B3LYP-D4/C-PCM with 12 explicit outer waters predicts that [CoF(H$_{2}$O)$_{5}$]2+ in water (singlet state, octahedral geometry) has a ⟨d(Co–F)⟩ of 1.859 Å, an average cobalt–water bond length of 1.917 Å, a count of donated hydrogen bonds to outer-sphere water of 9 and a count of accepted hydrogen bonds from outer-sphere water of 3.